Calculated properties

Within r²SCAN, the (100) surface of CrPtNi3 in C2/m (12.7 Å film) is found to have a WF of 4.47 eV.
Within HSE12s, NiCo₂Rb₂S₄ in Fmmm is found to have a calculated bandgap of 2.74 eV.
The (101̄1) surface of Sn₄AuNi₂ in R3̄m (7.2 Å film) was studied in GGA-PBEsol, where its density of states N(E) averaged over approximately E_F ± 0.2 eV equals 0.430 states/eV per atom.
The (10-10) surface of RhGe4 in P3121 (3.6 Å film) was studied in WC, where its calculated bandgap equals 0.00 eV. In the lab, bulk RhGe4 (hexagonal, P3121) shows a band gap of 0 eV (a metal, no gap).
Within r²SCAN, the (110) surface of Cu₂LaF₆ in C2/m (11.1 Å film) is found to have a surface energy γ of 0.35 J m-2.
Ti7Co6 in R-3m was studied in MEAM (force field), where its bulk elastic modulus equals 163 GPa.
A neutral Cd interstitial (Cdᵢ) in Cd₂OS in P3m1 (36-atom cell, from the pure elements) was studied in r2SCAN+D4 (remark: doubtful), where its formation energy equals 1.09 eV.
Within SCAN+rVV10, a neutral Se-on-Te antisite (next to 1 Hf and 2 Zr) in HfZrSe3Te in Pm (24-atom cell, from the pure elements) (remark: doubtful: it includes the strain energy of another functional's geometry) is found to have a formation energy of -0.86 eV.
Within LDA, the (001) surface of CdNaRbO₂ in C2/c (7.2 Å film) is found to have an electron affinity of 2.77 eV.
In substituting for Si in Gd2Si2O7 in C2/m (1 in 6) was studied in PBE0, where its net magnetic moment of the simulation cell (spin only) equals 41 μB and its largest atomic spin magnetic moment equals 6.915 μB.
Within r2SCAN+rVV10, Cr substituting for Cu in delafossite LaCuO2 in R-3m (1 in 8) is found to have a substitution energy of 0.07 eV.
Within r²SCAN, TiScO in P4/nmm is found to have a formation energy of -2.12 eV per atom.
Within HSEsol, F substituting for O in Sc3ZnO in P63/m (1 in 6) is found to have a density of states N(E) averaged over approximately E_F ± 0.4 eV of 0.727 states/eV per atom.
K₄HClBr₂ in P2/m was studied in LDA, where its calculated max. energy gap near E_F equals 3.518 eV and its calculated gap between the highest occupied and lowest unoccupied levels equals 3.518 eV.
Within GGA-PBEsol, Si replacing Sb (SiSb) in SnCsSb in P6₃mc (1 in 8) (remark: doubtful) is found to have a net magnetic moment of the simulation cell (spin only) of 0.223 μB and a largest atomic spin magnetic moment of 0.029 μB.
Within EAM (force field), AgCu₂Au₉ in Cmmm is found to have a V/N of 16.1 Å³/atom.
Within r2SCAN+D3(BJ)-ATM, ScHfTaO6 in P42nm is found to have a formation energy of -3.59 eV per atom.
Within N12-SX, NiBa₂N₂ in I4/mmm is found to have a net spin moment of 0.40 Bohr magnetons per atom.
Within r²SCAN, the (010) surface of Hg₅SeTe₄ in Cm (6.8 Å film) is found to have a surface energy γ of 0.16 J m-2.
Within vdW-DF-C09, F replacing O (FO) (site 4 of 4) in CuK₆Si₂O₈ in P1̄ (1 in 16) is found to have a net magnetic moment of the simulation cell (spin only) of 1 μB and a largest atomic spin magnetic moment of 0.486 μB.
Within r²SCAN, W replacing Ti (WTi) in TaNb₂TiC₄ in P4/mmm (12.5% W) is found to have a density of states N(E) averaged over approximately E_F ± 0.4 eV of 0.326 states/eV per atom.
Within SCAN+rVV10, a neutral interstitial H atom (Hᵢ) in Sn₂GaTi₆ in P31m (27-atom cell, from the pure elements) (remark: doubtful: it includes the strain energy of another functional's geometry) is found to have a formation energy of -0.74 eV.
Cr replacing W (CrW) (next to 6 Te) in Mo₂W₂STe₇ in P3m1 (1 in 6) was studied in r2SCAN+rVV10, where its a equals 3.484 Å, its cell length c equals 27.95 Å, its ⟨d_NN⟩ (dopant site, 6-fold coordination) equals 2.636 Å and its change in average atomic volume equals -0.453 %.
CaY5Ru4 in P4/mmm was studied in MACE-MPA-0 (machine-learned potential), where its formation energy equals -0.26 eV per atom.